With PBEsol, we obtain for the (1 0 0) surface plane of IrSn4 (space group P4/nbm) (12.7 Å thick) a workfunction of 4.24 eV.
With TM, we obtain for As substituting for N (next to 1 Ga, 2 Ge and 1 Zn) in Zn3Ga2Ge3N8 (space group P-4) (1 in 16) (remark: doubtful: it includes the strain energy of another functional's geometry) a substitution energy E_sub of 2.71 eV.
Calculations on a neutral Ag interstitial in Au3Ag2 (space group I4/mmm) (simulation box of 25 atoms) with rMS-RPBEl yield a D(E) averaged from about 0.4 eV below to about 0.4 eV above EF of 0.251 states/eV per atom.
With SOGGA11, we obtain for an In atom occupying a Ga lattice site in Fe6GaSi (space group P4/mmm) (1-in-4 replacement) (remark: doubtful: it includes the strain energy of another functional's geometry) a substitution energy E_sub of 1.33 eV.
With HSE06, we obtain for Zr2TiSnO8 (space group Pmma) a theoretical density of 5.507 g/cc, an average distance from each atom to its closest neighbor of 2.026 Å, a cell length a of 6.759 Å, a unit-cell edge length b of 3.164 Å, a lattice parameter c of 13.45 Å and an average distance between Ti and its 6 nearest neighbours of 1.995 Å.
With r2SCAN+rVV10, we obtain for BaSrTl4S4 (space group P2/m) an E_f of -1.28 eV/atom.
Calculations on KLiCu2Cl4 (space group I222) with mBEEF (remark: doubtful: the result may owe much to the strain of another method's geometry) yield a calculated minimum direct energy gap of 3.293 eV.
Calculations on a Pd atom occupying a Mg lattice site (site 1 of 2) in Mg2SiO4 (dimagnesium silicate) (space group P-3m1) (1-in-8 replacement) with LAK (remark: doubtful: it includes the strain energy of another functional's geometry) yield a substitution energy E_sub of 5.41 eV.